Calculated properties

Cu₆Ag(0 0 1) surface in C2/m, monoclinic, slab thickness = 5.7 Å / LDA (remark: doubtful: it includes the strain energy of another functional's geometry) / surface energy σ 2.60 J m⁻²
Nb₂S₅(1 0 0) surface in C2, monoclinic, slab thickness = 11.7 Å / r2SCAN / surface energy σ 0.23 J m⁻²